According to LC-ωPBE-D3(BJ)/SMD//B3LYP-D4, the aqueous cleavage of the Si-O bond of Si(OH)F2-OSiH3 (a cluster model of SiO2) by water (helped by H2PO4⁻) (3 further explicit waters, etchant at 1 mol/L, an alternative to the lowest path found, associative path) (remark: this method missed its lab check) has a ΔG‡(25 °C, largest rise from reactants or any earlier minimum) of 41.1 kJ/mol.

According to r²SCAN with HSE06 band edges, the point defect O_{Ge} in zincblende Ge0.5Si0.5 (remark: a less sure level) has a trap level E_t − E_v (0/-1) of 0.61 eV and a trap depth E_c − E_t (0/-1) of 0.48 eV.

According to HSE06 hybrid DFT, the point defect Sc_{Hf} in monoclinic hafnia (charge 0, spin 1/2, about C1 symmetry, nucleus: Hf with 7 O at 2.03 to 2.21 Å, 2.14 Å from the atom with the most spin) (remark: a lower, rearranged state exists) has a net unpaired spin inside the atomic Voronoi polyhedron of -0.013 electrons, a s-orbital spin population in the atom's PAW sphere of -0.001 electrons, an integrated p spin density inside the atomic PAW sphere of -0.001 electrons and a d contribution to the site's PAW-sphere spin magnetisation of -0.014 electrons.

According to optB88-vdW//r²SCAN+rVV10, the reaction N-H* + Ru(tmm)(CO)3 → N-Ru(CO)3(tmm·H)* (Ru(tmm)(CO)3 = tricarbonyl(trimethylenemethane)ruthenium) at a full inhibitor layer of 2,2,6,6-tetramethyl-3,5-heptanedione (enol) (bound by Hthd + NH2* → C11H19O2* + NH3; 1.7 per nm²) on amorphous Si3N4 with 4.3 NH2 and 4.3 NH per nm² (1.16 nm² cell) (remark: not checked against measurements; from a constrained structure, not a true saddle; its edge-sharing tetrahedra may be unusually reactive; one patch of a glass that a learned potential made; the slab has a lower form) has an energy of the transition state with respect to the separated reactants of 3.70 eV, an E_a from the adsorbed state of 4.39 eV and a shift of the transition-state energy by the inhibitor, inhibited less uninhibited surface, each at its best site of 3.57 eV.